r²SCAN+rVV10 run on La₂₉As₂₄Te₄Se₃ in C2/m, #12 finished: ΔHf = -1.87 eV per atom